With HSE06 hybrid DFT, we obtain for lanthanum replacing aluminum in α-Al₂O₃ (lowest-energy configuration for each charge state) (remark: the supercell may bias an open shell's anisotropy; not checked against measurements) a lowest principal value of the elastic dipole (positive if it expands the crystal) (charge +1, Fermi level at the valence band top) of 27.5 eV, a middle principal value of the elastic dipole (positive if it expands the crystal) (charge +1, Fermi level at the valence band top) of 28.6 eV and a highest principal value of the elastic dipole (positive if it expands the crystal) (charge +1, Fermi level at the valence band top) of 33.7 eV.
With DFT (PBEsol), we obtain for interstitial Ag in alpha-quartz GeO2 [P3121] (in the lowest form on its migration path) (remark: not checked against measurements) a lowest principal value of the elastic dipole (positive if it expands the crystal) (charge +1, Fermi level at the valence band top) of 1.2 eV, a middle principal value of the elastic dipole (positive if it expands the crystal) (charge +1, Fermi level at the valence band top) of 3.7 eV and a highest principal value of the elastic dipole (positive if it expands the crystal) (charge +1, Fermi level at the valence band top) of 7.1 eV.
With HSE06 hybrid DFT, we obtain for La on Hf's site next to N on O's site in HfZrO4 [Pc] (an ordered alloy, in its lowest form at each charge) (remark: the pair may not be bound; not checked against measurements) a lowest principal value of the elastic dipole (positive if it expands the crystal) (charge -2, Fermi level at the valence band top) of 17.4 eV, a middle principal value of the elastic dipole (positive if it expands the crystal) (charge -2, Fermi level at the valence band top) of 25.8 eV and a highest principal value of the elastic dipole (positive if it expands the crystal) (charge -2, Fermi level at the valence band top) of 32.0 eV.
Calculations on Au on Si's site next to B on Si's site in diamond cubic Si [Fd-3m] (in its lowest form at each charge) with DD-r²SCAN (remark: the spin is unsure; the pair may not be bound) yield a lowest principal value of the elastic dipole (positive if it expands the crystal) (charge -1, Fermi level at the valence band top) of -9.1 eV, a middle principal value of the elastic dipole (positive if it expands the crystal) (charge -1, Fermi level at the valence band top) of -9.1 eV and a highest principal value of the elastic dipole (positive if it expands the crystal) (charge -1, Fermi level at the valence band top) of -6.7 eV.
Calculations on the complex formed by strontium replacing zirconium and carbon replacing oxygen in monoclinic ZrO₂ [P2₁/c] (lowest-energy configuration for each charge state) with r2SCAN meta-GGA (remark: not checked against measurements) yield a lowest principal value of the elastic dipole (positive if it expands the crystal) (charge +2, Fermi level at the valence band top) of 9.9 eV, a middle principal value of the elastic dipole (positive if it expands the crystal) (charge +2, Fermi level at the valence band top) of 21.5 eV and a highest principal value of the elastic dipole (positive if it expands the crystal) (charge +2, Fermi level at the valence band top) of 24.5 eV.
Calculations on the complex formed by a vacancy on the tantalum sublattice and cobalt replacing tantalum in theta-TaN [P6̄m2] (in the most stable geometry along its diffusion pathway) with RPBE (remark: a rival form or path lies close; not checked against measurements) yield a lowest principal value of the elastic dipole (positive if it expands the crystal) of -30.0 eV, a middle principal value of the elastic dipole (positive if it expands the crystal) of -6.6 eV and a highest principal value of the elastic dipole (positive if it expands the crystal) of -4.1 eV.
With r2SCAN meta-GGA, we obtain for the complex formed by the oxygen self-interstitial and zirconium replacing silicon in quartz (SiO₂) [P3₂21] (lowest-energy configuration for each charge state) (remark: not checked against measurements) a lowest principal value of the elastic dipole (positive if it expands the crystal) (charge 0) of 3.2 eV, a middle principal value of the elastic dipole (positive if it expands the crystal) (charge 0) of 8.7 eV and a highest principal value of the elastic dipole (positive if it expands the crystal) (charge 0) of 10.9 eV.
Calculations on the complex formed by a vacancy on the fluorine sublattice and yttrium replacing calcium in fluorite CaF₂ (lowest-energy configuration for each charge state) with DD-r²SCAN (remark: the supercell may bias an open shell's anisotropy; not checked against measurements) yield a lowest principal value of the elastic dipole (positive if it expands the crystal) (charge -1, Fermi level at the valence band top) of 5.1 eV, a middle principal value of the elastic dipole (positive if it expands the crystal) (charge -1, Fermi level at the valence band top) of 5.3 eV and a highest principal value of the elastic dipole (positive if it expands the crystal) (charge -1, Fermi level at the valence band top) of 5.9 eV.
Calculations on nickel replacing hafnium in HfSiO₄ [I4₁/amd] (lowest-energy configuration for each charge state) with HSE06 hybrid DFT (remark: the supercell may bias an open shell's anisotropy; not checked against measurements) yield a lowest principal value of the elastic dipole (positive if it expands the crystal) (charge -2, Fermi level at the valence band top) of 1.9 eV, a middle principal value of the elastic dipole (positive if it expands the crystal) (charge -2, Fermi level at the valence band top) of 2.3 eV and a highest principal value of the elastic dipole (positive if it expands the crystal) (charge -2, Fermi level at the valence band top) of 11.0 eV.
With r2SCAN meta-GGA, we obtain for In on Hf's site next to interstitial H in monoclinic HfO2 [P21/c] (in its lowest form at each charge) (remark: the pair may not be bound; not checked against measurements) a lowest principal value of the elastic dipole (positive if it expands the crystal) (charge -2, Fermi level at the valence band top) of 2.8 eV, a middle principal value of the elastic dipole (positive if it expands the crystal) (charge -2, Fermi level at the valence band top) of 8.4 eV and a highest principal value of the elastic dipole (positive if it expands the crystal) (charge -2, Fermi level at the valence band top) of 18.2 eV.
With DD-r²SCAN, we obtain for the complex formed by hafnium replacing aluminum and calcium replacing aluminum in AlN (lowest-energy configuration for each charge state) (remark: not checked against measurements) a lowest principal value of the elastic dipole (positive if it expands the crystal) (charge 0) of 20.0 eV, a middle principal value of the elastic dipole (positive if it expands the crystal) (charge 0) of 31.9 eV and a highest principal value of the elastic dipole (positive if it expands the crystal) (charge 0) of 31.9 eV.
With r2SCAN meta-GGA, we obtain for Ga on Zn's site next to a vacancy of Zn in wurtzite ZnO [P63mc] (in its lowest form at each charge) (remark: not checked against measurements) a lowest principal value of the elastic dipole (positive if it expands the crystal) (charge -1, Fermi level at the valence band top) of -1.5 eV, a middle principal value of the elastic dipole (positive if it expands the crystal) (charge -1, Fermi level at the valence band top) of -0.6 eV and a highest principal value of the elastic dipole (positive if it expands the crystal) (charge -1, Fermi level at the valence band top) of -0.3 eV.
Calculations on antimony replacing tin in rutile SnO₂ (lowest-energy configuration for each charge state) with r2SCAN meta-GGA (remark: not checked against measurements) yield a lowest principal value of the elastic dipole (positive if it expands the crystal) (charge +1, Fermi level at the valence band top) of -6.0 eV, a middle principal value of the elastic dipole (positive if it expands the crystal) (charge +1, Fermi level at the valence band top) of -3.7 eV and a highest principal value of the elastic dipole (positive if it expands the crystal) (charge +1, Fermi level at the valence band top) of -1.2 eV.
Calculations on the complex formed by lithium replacing gallium and beryllium replacing gallium in monoclinic Ga₂O₃ (lowest-energy configuration for each charge state) with DD-r²SCAN (remark: the supercell may bias an open shell's anisotropy; not checked against measurements) yield a lowest principal value of the elastic dipole (positive if it expands the crystal) (charge 0) of -15.3 eV, a middle principal value of the elastic dipole (positive if it expands the crystal) (charge 0) of -2.4 eV and a highest principal value of the elastic dipole (positive if it expands the crystal) (charge 0) of 8.2 eV.
Calculations on P on Ge's site next to a vacancy of Ge in diamond-cubic Ge [Fd-3m] (in its lowest form at each charge) with r2SCAN meta-GGA yield a lowest principal value of the elastic dipole (positive if it expands the crystal) (charge -2, Fermi level at the valence band top) of -16.0 eV, a middle principal value of the elastic dipole (positive if it expands the crystal) (charge -2, Fermi level at the valence band top) of -7.8 eV and a highest principal value of the elastic dipole (positive if it expands the crystal) (charge -2, Fermi level at the valence band top) of -3.3 eV.
With HSE06 hybrid DFT, we obtain for interstitial beryllium in bixbyite Y₂O₃ (in the most stable geometry along its diffusion pathway) (remark: a rival form or path lies close; not checked against measurements) a lowest principal value of the elastic dipole (positive if it expands the crystal) (charge +2, Fermi level at the valence band top) of 4.4 eV, a middle principal value of the elastic dipole (positive if it expands the crystal) (charge +2, Fermi level at the valence band top) of 7.7 eV and a highest principal value of the elastic dipole (positive if it expands the crystal) (charge +2, Fermi level at the valence band top) of 9.3 eV.
With HSE06 hybrid DFT, we obtain for Si on C's site next to interstitial C in C [Fd-3m] (in its lowest form at each charge) a lowest principal value of the elastic dipole (positive if it expands the crystal) (charge 0) of 37.4 eV, a middle principal value of the elastic dipole (positive if it expands the crystal) (charge 0) of 42.8 eV and a highest principal value of the elastic dipole (positive if it expands the crystal) (charge 0) of 87.8 eV.
With r2SCAN meta-GGA, we obtain for vanadium (V, which isn't a vacancy) on Ti's site next to a vacancy of Ti in rock-salt TiN [Fm-3m] (in the lowest form on its migration path) (remark: a rival form or path lies close; not checked against measurements) a lowest principal value of the elastic dipole (positive if it expands the crystal) of -8.0 eV, a middle principal value of the elastic dipole (positive if it expands the crystal) of -7.0 eV and a highest principal value of the elastic dipole (positive if it expands the crystal) of -7.0 eV.
Calculations on Mg on Al's site next to Si on Al's site in rhombohedral LaAlO3 [R-3c] (in its lowest form at each charge) with HSEsol (remark: rough, as the host's stress is far from linear; not checked against measurements) yield a lowest principal value of the elastic dipole (positive if it expands the crystal) (charge 0) of 1.9 eV, a middle principal value of the elastic dipole (positive if it expands the crystal) (charge 0) of 2.3 eV and a highest principal value of the elastic dipole (positive if it expands the crystal) (charge 0) of 3.4 eV.
Calculations on the complex formed by a vacancy on the oxygen sublattice and aluminum replacing silicon in zircon (ZrSiO₄) (lowest-energy configuration for each charge state) with DD-r²SCAN (remark: the supercell may bias an open shell's anisotropy; not checked against measurements) yield a lowest principal value of the elastic dipole (positive if it expands the crystal) (charge 0) of 0.3 eV, a middle principal value of the elastic dipole (positive if it expands the crystal) (charge 0) of 1.0 eV and a highest principal value of the elastic dipole (positive if it expands the crystal) (charge 0) of 7.5 eV.
Calculations on interstitial bromine in c-BAs (in the most stable geometry along its diffusion pathway) with HSE06 hybrid DFT (remark: a rival form or path lies close; not checked against measurements) yield a lowest principal value of the elastic dipole (positive if it expands the crystal) (charge -1, Fermi level at the valence band top) of 9.5 eV, a middle principal value of the elastic dipole (positive if it expands the crystal) (charge -1, Fermi level at the valence band top) of 10.7 eV and a highest principal value of the elastic dipole (positive if it expands the crystal) (charge -1, Fermi level at the valence band top) of 54.0 eV.
With r2SCAN meta-GGA, we obtain for C on Si's site next to C on Si's site in 4H-SiC [P63mc] (in its lowest form at each charge) (remark: the pair may not be bound; not checked against measurements) a lowest principal value of the elastic dipole (positive if it expands the crystal) (charge 0) of -28.2 eV, a middle principal value of the elastic dipole (positive if it expands the crystal) (charge 0) of -27.2 eV and a highest principal value of the elastic dipole (positive if it expands the crystal) (charge 0) of -26.2 eV.
Calculations on the complex formed by gallium replacing magnesium and aluminum replacing magnesium in MgO (lowest-energy configuration for each charge state) with HSE06 hybrid DFT (remark: the pair may not be bound; not checked against measurements) yield a lowest principal value of the elastic dipole (positive if it expands the crystal) (charge +2, Fermi level at the valence band top) of -3.1 eV, a middle principal value of the elastic dipole (positive if it expands the crystal) (charge +2, Fermi level at the valence band top) of -2.8 eV and a highest principal value of the elastic dipole (positive if it expands the crystal) (charge +2, Fermi level at the valence band top) of -1.9 eV.
Calculations on F on N's site next to Zn on Ga's site in wurtzite GaN [P63mc] (in its lowest form at each charge) with DD-r²SCAN (remark: not checked against measurements) yield a lowest principal value of the elastic dipole (positive if it expands the crystal) (charge +1, Fermi level at the valence band top) of 5.7 eV, a middle principal value of the elastic dipole (positive if it expands the crystal) (charge +1, Fermi level at the valence band top) of 9.1 eV and a highest principal value of the elastic dipole (positive if it expands the crystal) (charge +1, Fermi level at the valence band top) of 9.2 eV.
Calculations on interstitial sulfur in InP (in the most stable geometry along its diffusion pathway) with r2SCAN meta-GGA (remark: this method missed its lab check) yield a lowest principal value of the elastic dipole (positive if it expands the crystal) (charge 0) of 5.0 eV, a middle principal value of the elastic dipole (positive if it expands the crystal) (charge 0) of 5.2 eV and a highest principal value of the elastic dipole (positive if it expands the crystal) (charge 0) of 18.2 eV.
Calculations on interstitial gallium in zinc blende BN (in the most stable geometry along its diffusion pathway) with DFT (PBEsol) (remark: a rival form or path lies close; not checked against measurements) yield a lowest principal value of the elastic dipole (positive if it expands the crystal) (charge +1, Fermi level at the valence band top) of 37.9 eV, a middle principal value of the elastic dipole (positive if it expands the crystal) (charge +1, Fermi level at the valence band top) of 42.2 eV and a highest principal value of the elastic dipole (positive if it expands the crystal) (charge +1, Fermi level at the valence band top) of 68.9 eV.
With r2SCAN meta-GGA, we obtain for the complex formed by a vacancy on the arsenic sublattice and a gallium antisite on the arsenic site in GaAs (lowest-energy configuration for each charge state) a lowest principal value of the elastic dipole (positive if it expands the crystal) (charge -1, Fermi level at the valence band top) of -9.2 eV, a middle principal value of the elastic dipole (positive if it expands the crystal) (charge -1, Fermi level at the valence band top) of -1.1 eV and a highest principal value of the elastic dipole (positive if it expands the crystal) (charge -1, Fermi level at the valence band top) of 2.5 eV.
With r2SCAN meta-GGA, we obtain for the complex formed by a vacancy on the zirconium sublattice and palladium replacing zirconium in rock salt ZrN [Fm3̄m] (in the most stable geometry along its diffusion pathway) (remark: a rival form or path lies close; not checked against measurements) a lowest principal value of the elastic dipole (positive if it expands the crystal) of -2.4 eV, a middle principal value of the elastic dipole (positive if it expands the crystal) of 2.2 eV and a highest principal value of the elastic dipole (positive if it expands the crystal) of 3.4 eV.
With r2SCAN meta-GGA, we obtain for the complex formed by a vacancy on the beryllium sublattice and zinc replacing beryllium in wurtzite BeO [P6₃mc] (in the most stable geometry along its diffusion pathway) (remark: a rival form or path lies close; not checked against measurements) a lowest principal value of the elastic dipole (positive if it expands the crystal) (charge -2, Fermi level at the valence band top) of 8.7 eV, a middle principal value of the elastic dipole (positive if it expands the crystal) (charge -2, Fermi level at the valence band top) of 23.9 eV and a highest principal value of the elastic dipole (positive if it expands the crystal) (charge -2, Fermi level at the valence band top) of 24.8 eV.
With HSE06 hybrid DFT, we obtain for the complex formed by a vacancy on the phosphorus sublattice and zinc replacing gallium in GaP (lowest-energy configuration for each charge state) (remark: not checked against measurements) a lowest principal value of the elastic dipole (positive if it expands the crystal) (charge +2, Fermi level at the valence band top) of 8.0 eV, a middle principal value of the elastic dipole (positive if it expands the crystal) (charge +2, Fermi level at the valence band top) of 11.0 eV and a highest principal value of the elastic dipole (positive if it expands the crystal) (charge +2, Fermi level at the valence band top) of 11.0 eV.